DFT results

Q: What does r2SCAN+rVV10 give for Ni(111) deposited on baddeleyite-type HfO2(111)?
A: The spacing is 1.42 Å.

Task: estimate the HSE06 + SOC result for the InAs–AlAs1−xSbx (x = 0.8125) heterointerface on InAs(110).
Answer: electron barrier from the first layer into the second 1.32 eV, hole barrier from the first layer into the second -0.123 eV, calculated first layer's gap 0.300 eV and calculated second layer's gap 1.50 eV

Task: estimate the r2SCAN+rVV10 result for C2/c BiO2(111) on P41212 TeO2(110).
Answer: work of separation 0.985 J/m², shortest distance across 1.89 Å and interface dipole 1.43 eV

Q: What does r2SCAN+rVV10 give for the LaMg(110) [Pm-3m]/InSe(0001) [R3m] interface?
A: The shortest distance across is 2.54 Å and the interface dipole is -1.74 eV.

Task: estimate the r2SCAN+rVV10 with HSE06 band edges result for the TiGa3(001) [I4/mmm]/ZnS(100) [F-43m] interface (remark: this method failed a lab check: a barrier's change between two metals on one substrate).
Answer: electron barrier 1.34 eV and hole barrier 2.06 eV

Task: estimate the r2SCAN+rVV10 result for the Pd5B2(100) [C2/c]/Bi2GeTe4(0001) [R-3m] interface.
Answer: shortest distance across 2.54 Å and interface dipole 0.360 eV

Q: What does r2SCAN+rVV10 give for Nb(110) deposited on YF3(111)?
A: The spacing is 2.06 Å.

Q: What does r2SCAN+rVV10 with HSE06 band edges give for Na4OI2(001) [I4/mmm] on BaSnO3(100) [Pm-3m]?
A: The valence offset (film less substrate) is 1.69 eV and the conduction offset (film less substrate) is 2.83 eV.

Task: estimate the r2SCAN+rVV10 with HSE06 band edges result for Pm-3m KMgF3(100) on Pm-3m BaSnO3(110), fit 2.
Answer: valence offset (film less substrate) -2.95 eV and conduction offset (film less substrate) 4.26 eV

Task: estimate the HSE06 + SOC result for the ZnTe–CdSe1−xTex (x = 0.5) heterointerface on ZnTe(001).
Answer: electron barrier from the first layer into the second -1.11 eV, hole barrier from the first layer into the second 0.215 eV, calculated first layer's gap 1.99 eV and calculated second layer's gap 1.10 eV

Task: estimate the r2SCAN+rVV10 with HSE06 band edges result for BP(110) [F-43m] on SiC2N4(110) [Pn-3m].
Answer: valence offset (film less substrate) 1.20 eV and conduction offset (film less substrate) -2.41 eV

Task: estimate the r2SCAN+rVV10 result for Pnnm RuP2(001) on 4H SiC(10-10).
Answer: work of separation 3.27 J/m², shortest distance across 1.82 Å and interface dipole 0.0698 eV

Q: What does r2SCAN+rVV10 with HSE06 band edges give for SiC(110) [F-43m] on CrN(100) [Fm-3m]?
A: The valence offset (film less substrate) is 0.232 eV and the conduction offset (film less substrate) is 0.837 eV.

Q: What does r2SCAN+rVV10 give for Pnma NiSi(001) on I-42m Cu2HgGeS4(103)?
A: The shortest distance across is 2.19 Å and the interface dipole is -0.409 eV.

Q: What does r2SCAN+rVV10 give for CuPd(110) deposited on TaN-terminated ε-TaN-type TaN(11−21)?
A: The work of separation is 3.08 J/m², the work of adhesion (at most twice the metal's surface energy) is 3.08 J/m², the contact angle is 54.5 degrees and the spacing is 2.03 Å.

Q: What does r2SCAN+rVV10 give for the BaSb2O6(10-12) [P-31m]/Y2MoO6(100) [C2/c] interface?
A: The work of separation is 1.51 J/m², the shortest distance across is 1.98 Å and the interface dipole is 0.636 eV.

Q: What does r2SCAN+rVV10 give for the Zr5Te4(100) [I4/m]/W(110) [Im-3m] interface?
A: The work of separation is 1.85 J/m², the shortest distance across is 2.64 Å and the contact potential is -1.51 eV.

Q: What does r2SCAN+rVV10 with HSE06 band edges give for Ca3AsN(100) [Pnma] on TlI(001) [Cmcm]?
A: The valence offset (film less substrate) is 2.59 eV and the conduction offset (film less substrate) is 1.97 eV.

Task: estimate the r2SCAN+rVV10 result for PtS2 on PtTe2.
Answer: binding energy 14.7 meV/Å², spacing 3.56 Å and interface dipole 0.193 eV

Task: estimate the r2SCAN+rVV10 result for Pd(001) deposited on YVO4(100) (remark: this method failed a lab check: a work of adhesion's change between two substrates).
Answer: work of separation 0.950 J/m², work of adhesion (at most twice the metal's surface energy) 0.949 J/m² and contact angle 123 degrees

Q: What does r2SCAN+rVV10 with HSE06 band edges give for the Pb(100)/GaS monolayer junction (remark: this method failed a lab check: a barrier's change between two contacts, against spectra)?
A: The electron barrier is 0.454 eV and the hole barrier is 2.82 eV.

Task: estimate the r2SCAN+rVV10 with HSE06 band edges result for the Pd(111)/GeS monolayer junction (remark: this method failed a lab check: a barrier's change between two contacts, against spectra).
Answer: electron barrier 1.03 eV and hole barrier 1.36 eV

Q: What does r2SCAN+rVV10 give for the K3Sb(10-11) [P6_3/mmc]/Al5C3N(0001) [P6_3/mmc] interface, fit 2?
A: The work of separation is 0.356 J/m², the shortest distance across is 3.15 Å and the interface dipole is -1.25 eV.

Q: What does r2SCAN+rVV10 give for the PbZrO3(100) [Pbam]/B6P(10-11) [R-3m] interface?
A: The work of separation is 1.02 J/m², the shortest distance across is 1.44 Å and the interface dipole is -1.26 eV.